With PET-OMAD-S (machine-learned potential), we obtain for Ga3As2Sb (I-4m2) (in the Al3As2Sb lattice) an elastic constant C44 of 43.66 GPa, an isotropic Poisson ratio (VRH) of 0.243, a longitudinal acoustic velocity (polycrystalline average) of 4.301 km/s, a speed of sound (shear waves, polycrystal) of 2.505 km/s and a Debye temperature ΘD from the average sound velocity of 283.5 K.